compound & symmetry & method & remark & result \\
\hline
AsSb2Se & Cm & r²SCAN, intrinsic part, bands filled at 300 K & - & unconventional spin Hall conductivity (r²SCAN, spin polarisation along the spin flow) 221 ħ/e S/cm; spin Hall conductivity (r2SCAN) 198 ħ/e S/cm \\
Bi3Hf3PbTa & R3 & r²SCAN, intrinsic part, bands filled at 300 K & - & unconventional spin Hall conductivity (r²SCAN, spin polarisation along the spin flow) 208 ħ/e S/cm; spin Hall conductivity (r2SCAN) -520 ħ/e S/cm \\
CTaW & P3m1 & r²SCAN, intrinsic part, bands filled at 300 K & - & unconventional spin Hall conductivity (r²SCAN, spin polarisation along the spin flow) 240 ħ/e S/cm; spin Hall conductivity (r2SCAN) -230 ħ/e S/cm \\
Bi3In4 & Cmcm & r²SCAN, intrinsic part, bands filled at 300 K & - & unconventional spin Hall conductivity (r²SCAN, spin polarisation along the spin flow) 337 ħ/e S/cm; spin Hall conductivity (r2SCAN) 357 ħ/e S/cm \\
Pd2Pt & C2/m & r²SCAN, intrinsic part, bands filled at 300 K & - & unconventional spin Hall conductivity (r²SCAN, spin polarisation along the spin flow) 421 ħ/e S/cm; spin Hall conductivity (r2SCAN) 1449 ħ/e S/cm \\
PdPtH & P-6m2 & r²SCAN, intrinsic part, bands filled at 300 K & - & unconventional spin Hall conductivity (r²SCAN, spin polarisation along the spin flow) 417 ħ/e S/cm; spin Hall conductivity (r2SCAN) 1399 ħ/e S/cm \\
AsBi3Se2 & C2/c & r²SCAN, intrinsic part, bands filled at 300 K & - & unconventional spin Hall conductivity (r²SCAN, spin polarisation along the spin flow) 78 ħ/e S/cm; spin Hall conductivity (r2SCAN) 273 ħ/e S/cm \\
CoSiTa4 & P4/mcc & r²SCAN, intrinsic part, bands filled at 300 K & - & unconventional spin Hall conductivity (r²SCAN, spin polarisation along the spin flow) 252 ħ/e S/cm; spin Hall conductivity (r2SCAN) -701 ħ/e S/cm \\
Bi2Pt3Sb & P6_3/mmc & r²SCAN, intrinsic part, bands filled at 300 K & two meshes differ by 26 & unconventional spin Hall conductivity (r²SCAN, spin polarisation along the spin flow) 2 ħ/e S/cm \\
Au2LaZn3 & P6/mmm & r²SCAN, intrinsic part, bands filled at 300 K & - & unconventional spin Hall conductivity (r²SCAN, spin polarisation along the spin flow) 219 ħ/e S/cm; spin Hall conductivity (r2SCAN) 485 ħ/e S/cm \\
OsPt2 & P-3m1 & r²SCAN, intrinsic part, bands filled at 300 K & - & unconventional spin Hall conductivity (r²SCAN, spin polarisation along the spin flow) 226 ħ/e S/cm; spin Hall conductivity (r2SCAN) 585 ħ/e S/cm \\
GeHfTe & P4/nmm & r²SCAN, intrinsic part, bands filled at 300 K & - & unconventional spin Hall conductivity (r²SCAN, spin polarisation along the spin flow) 178 ħ/e S/cm; spin Hall conductivity (r2SCAN) -243 ħ/e S/cm \\
NaCl-type SbTh & - & r²SCAN, intrinsic part, bands filled at 300 K & - & unconventional spin Hall conductivity (r²SCAN, spin polarisation along the spin flow) 0 ħ/e S/cm; spin Hall conductivity (r2SCAN) -185 ħ/e S/cm \\
CuTe5 & C2/m & r²SCAN, intrinsic part, bands filled at 300 K & - & unconventional spin Hall conductivity (r²SCAN, spin polarisation along the spin flow) 387 ħ/e S/cm; spin Hall conductivity (r2SCAN) 74 ħ/e S/cm \\
Pt3O4 & Pm-3n & r²SCAN, intrinsic part, bands filled at 300 K & - & unconventional spin Hall conductivity (r²SCAN, spin polarisation along the spin flow) 0 ħ/e S/cm; spin Hall conductivity (r2SCAN) 226 ħ/e S/cm \\
ScSbTe & P4/nmm & r²SCAN, intrinsic part, bands filled at 300 K & two meshes differ by 23 & unconventional spin Hall conductivity (r²SCAN, spin polarisation along the spin flow) 21 ħ/e S/cm \\
B1 SeTh & - & r²SCAN, intrinsic part, bands filled at 300 K & - & unconventional spin Hall conductivity (r²SCAN, spin polarisation along the spin flow) 0 ħ/e S/cm; spin Hall conductivity (r2SCAN) -271 ħ/e S/cm \\
Bi3O3S & R-3 & r²SCAN, intrinsic part, bands filled at 300 K & - & unconventional spin Hall conductivity (r²SCAN, spin polarisation along the spin flow) 328 ħ/e S/cm; spin Hall conductivity (r2SCAN) 54 ħ/e S/cm \\
SbTaTiW & Pmmm & r²SCAN, intrinsic part, bands filled at 300 K & - & unconventional spin Hall conductivity (r²SCAN, spin polarisation along the spin flow) 92 ħ/e S/cm; spin Hall conductivity (r2SCAN) -595 ħ/e S/cm \\
C6Hf3Ta7 & R-3m & r²SCAN, intrinsic part, bands filled at 300 K & - & unconventional spin Hall conductivity (r²SCAN, spin polarisation along the spin flow) 67 ħ/e S/cm; spin Hall conductivity (r2SCAN) -1116 ħ/e S/cm \\
Pa2Te & P4/nmm & r²SCAN, intrinsic part, bands filled at 300 K & - & unconventional spin Hall conductivity (r²SCAN, spin polarisation along the spin flow) 273 ħ/e S/cm; spin Hall conductivity (r2SCAN) 56 ħ/e S/cm \\
Al2C2Hf3Ta & P3m1 & r²SCAN, intrinsic part, bands filled at 300 K & - & unconventional spin Hall conductivity (r²SCAN, spin polarisation along the spin flow) 93 ħ/e S/cm; spin Hall conductivity (r2SCAN) -262 ħ/e S/cm \\
C2HfNb2 & Immm & r²SCAN, intrinsic part, bands filled at 300 K & - & unconventional spin Hall conductivity (r²SCAN, spin polarisation along the spin flow) 273 ħ/e S/cm; spin Hall conductivity (r2SCAN) -569 ħ/e S/cm \\
WRh2 & Pnma & r²SCAN, intrinsic part, bands filled at 300 K & - & unconventional spin Hall conductivity (r²SCAN, spin polarisation along the spin flow) 158 ħ/e S/cm; spin Hall conductivity (r2SCAN) 152 ħ/e S/cm \\
AlB2-type TaB2 & P6/mmm & r²SCAN, intrinsic part, bands filled at 300 K & - & unconventional spin Hall conductivity (r²SCAN, spin polarisation along the spin flow) 304 ħ/e S/cm; spin Hall conductivity (r2SCAN) -556 ħ/e S/cm \\
In2Ir3Li3 & P-4m2 & r²SCAN, intrinsic part, bands filled at 300 K & - & unconventional spin Hall conductivity (r²SCAN, spin polarisation along the spin flow) 330 ħ/e S/cm; spin Hall conductivity (r2SCAN) 509 ħ/e S/cm \\
orthorhombic PtSi & - & r²SCAN, intrinsic part, bands filled at 300 K & - & unconventional spin Hall conductivity (r²SCAN, spin polarisation along the spin flow) 88 ħ/e S/cm; spin Hall conductivity (r2SCAN) 97 ħ/e S/cm \\
AsSb3Ta5 & Cm & r²SCAN, intrinsic part, bands filled at 300 K & - & unconventional spin Hall conductivity (r²SCAN, spin polarisation along the spin flow) 173 ħ/e S/cm; spin Hall conductivity (r2SCAN) -761 ħ/e S/cm \\
Bi17As2 & R3 & r²SCAN, intrinsic part, bands filled at 300 K & - & unconventional spin Hall conductivity (r²SCAN, spin polarisation along the spin flow) 168 ħ/e S/cm; spin Hall conductivity (r2SCAN) 899 ħ/e S/cm \\
AuBiInPt & P3m1 & r²SCAN, intrinsic part, bands filled at 300 K & - & unconventional spin Hall conductivity (r²SCAN, spin polarisation along the spin flow) 287 ħ/e S/cm; spin Hall conductivity (r2SCAN) 416 ħ/e S/cm \\
C3HfTa5 & P31m & r²SCAN, intrinsic part, bands filled at 300 K & - & unconventional spin Hall conductivity (r²SCAN, spin polarisation along the spin flow) 170 ħ/e S/cm; spin Hall conductivity (r2SCAN) -795 ħ/e S/cm \\